First-principles data

Within PBE+D3(BJ), trigonal ReMoS<sub>2</sub>Te<sub>2</sub> [P3m1, no. 156] (+1.5% biaxial strain in the (0001) plane) is found to have a cell volume per atom of 20.6 Å^3/atom.
Within rev-vdW-DF2, orthorhombic AlCuTi<sub>2</sub> [Cmmm, no. 65] is found to have a DOS near E<sub>F</sub> (about ±0.2 eV) of 1.065 states/eV per atom and a mean Fermi speed of 2.961 10⁵ m/s.
Within PBEsol, tetragonal SnHfSr<sub>2</sub>O<sub>6</sub> [P4/mmm, no. 123] (at 5 GPa) is found to have an effective mass of electrons of 0.33 m₀.
tetragonal NbZrHfN<sub>3</sub> [I4mm, no. 107] (+1% biaxial strain in the (001) plane) was studied in r2SCAN, where its calculated bandgap energy equals 0.00 eV.
Within MACE-MPA-0 (machine-learned potential), tetragonal YGe<sub>2</sub>TaO<sub>6</sub> [P4/mmm, no. 123] is found to have a cell volume per atom of 14.7 Å^3/atom.
Within r2SCAN, In2AlP2As [P3m1] (at 3 GPa) is found to have a lattice parameter along the a axis of 4.061 Å, a length of lattice vector c of 9.994 Å, a theoretical density of 4.579 g/cm3, a mean NN distance of 2.447 Å, a shortest P nearest-neighbour distance of 2.332 Å and a first-shell P bond distance (max.) of 2.531 Å.
Within PBEsol, Mn2PCl [P3m1] (spins alternating (0001) planes) is found to have a length of lattice vector c of 7.630 Å.
rhombohedral HfBaO<sub>2</sub> [R3m, no. 160] was studied in PBEsol (remark: doubtful), where its DOS near E<sub>F</sub> (about ±0.2 eV) equals 0.262 states/eV per atom.
An ultrathin sheet of WHfS<sub>2</sub>Se<sub>2</sub> was studied in PBE, where its DOS near E<sub>F</sub> (about ±0.2 eV) equals 0.578 states/eV per atom.
Within r2SCAN+rVV10, monoclinic SbAlP<sub>2</sub> [Cm, no. 8] is found to have a formation energy from the elements of -0.16 eV per atom.
hexagonal CoTiSi [P-62m, no. 189] (-3% uniaxial strain along [1-100]) was studied in PBE, where its cell volume per atom equals 12.8 Å^3/atom.
rhombohedral ordered In<sub>0.5</sub>Al<sub>0.5</sub>P<sub>0.5</sub>Sb<sub>0.5</sub> [R3m, no. 160] (+2% biaxial strain in the (0001) plane) was studied in rVV10, where its DOS near E<sub>F</sub> (about ±0.2 eV) equals 0.056 states/eV per atom.
An ultrathin sheet of ordered InGa<sub>0.5</sub>Al<sub>0.5</sub>Se<sub>3</sub> (+6% biaxial strain in its plane) was studied in GLLB-SC, where its orientationally averaged effective hole mass (harmonic average) equals 0.654 m₀.
monoclinic ordered InSe<sub>0.75</sub>S<sub>0.25</sub> [Cm, no. 8] was studied in PBE+D3(BJ), where its lattice parameter along the a axis equals 16.67 Å, its lattice parameter b equals 3.999 Å, its length of lattice vector c equals 6.923 Å, its theoretical density equals 5.291 g/cm3, its mean NN distance equals 2.615 Å and its β (conventional cell) equals 97.91 deg.
Within WC, cubic KCsO [F-43m, no. 216] is found to have an orientationally averaged effective hole mass (harmonic average) of 2.107 m₀.
Within PBEsol, SrHfRu4Si4 [C2/m] is found to have a DOS near E<sub>F</sub> (about ±0.2 eV) of 0.494 states/eV per atom.
hexagonal ReMoS<sub>4</sub> [P-6m2, no. 187] was studied in PBE+D3(BJ), where its DOS near E<sub>F</sub> (about ±0.2 eV) equals 0.579 states/eV per atom.
Within rev-vdW-DF2, trigonal TiSi<sub>3</sub>C<sub>3</sub>Sn [P3m1, no. 156] is found to have a formation energy from the elements of 0.01 eV per atom.
Within r2SCAN, an ultrathin sheet of VOBr is found to have a net magnetic moment μ of 0.67 μB/atom.
trigonal SrGeCO [P3m1, no. 156] was studied in WC, where its calculated minimum direct band gap equals 1.480 eV.
InAlGa2S6 [Cm] (+1.5% uniaxial strain along [010], other dimensions held) was studied in HSE06@PBE, where its calculated minimum direct band gap equals 2.443 eV.
Within PBE, hexagonal MnRbBr<sub>3</sub> [P6<sub>3</sub>/mmc, no. 194] (spins alternating (0001) planes) is found to have a largest single-site spin moment (m<sub>max</sub>) of 4.266 μ_B and an E − E<sub>FM</sub> (FM-initialized reference) of -56.04 meV per Mn atom. In the lab, MnRbBr3 (CsNiCl3 type, P63/mmc) shows an ordered moment of 3.6 μB (for Mn, extrapolated to 0 K, neutron diffraction).
Within PBE, tetragonal ordered GaP<sub>0.5</sub>As<sub>0.5</sub> [P-4m2, no. 115] (+0.5% biaxial strain in the (100) plane) is found to have an effective mass of electrons of 0.05 m₀.
Within MACE-MPA-0 (machine-learned potential), YAg2 [I4/mmm] (remark: without LO-TO splitting) is found to have a highest phonon wavenumber at q = 0 (without LO–TO splitting) of 149 cm⁻¹.
Within rVV10, trigonal Bi<sub>5</sub>SbSe<sub>2</sub>Te<sub>7</sub> [P3m1, no. 156] (-0.5% biaxial strain in the (0001) plane) is found to have a cell volume per atom of 34.2 Å^3/atom.
Within MACE-MPA-0 (machine-learned potential), HfNbC2 [Imma] is found to have a polycrystalline shear wave velocity of 4.361 km s⁻¹ and a Debye temperature (elastic) of 629.4 K.
Within PBE, monoclinic ordered In<sub>0.5</sub>Ga<sub>0.25</sub>Al<sub>0.25</sub>N [Cm, no. 8] is found to have an orientationally averaged effective hole mass (harmonic average) of 0.227 m₀.
alpha-Co [P6<sub>3</sub>/mmc, no. 194] (at 5 GPa) was studied in PBEsol, where its DOS near E<sub>F</sub> (about ±0.2 eV) equals 0.832 states/eV per atom, its spin polarization P close to the Fermi level equals -59.78 % and its largest single-site spin moment (m<sub>max</sub>) equals 1.626 μ_B. When Co (P63/mmc) at ambient pressure is measured, the ordered moment is 1.72 μB (for Co, 0 K, neutron diffraction).
Within PBEsol, monoclinic MoHfO<sub>5</sub> [Pm, no. 6] (+1.5% biaxial strain in the (001) plane, other dimensions held) is found to have a calculated minimum direct band gap of 0.744 eV.
4H-SiC [P63mc] (-3.6% biaxial strain in the (0001) plane, other dimensions held) was studied in GW (G0W0 from PBE), where its calculated minimum direct band gap equals 4.209 eV. In experiments on unstrained SiC (cubic, F-43m), the smallest direct gap is 6.0 eV (300 K).
Within PBE+U, Mn2P3O10 [P21/m] is found to have a cell volume per atom of 12.4 Å^3/atom.
Within PBEsol, rhombohedral WIn<sub>6</sub>O<sub>12</sub> [R-3, no. 148] (-0.75% biaxial strain in the (0001) plane) is found to have a strain energy per atom of 1.325 meV atom⁻¹ and a mean in-plane normal stress in the tension-positive convention of -1.966 GPa.